Computed values

Task: estimate the PET-OMAD-S (machine-learned potential) result for Al6As5Sb [P-4m2].
Answer: atomic volume 23.9 Å^3/atom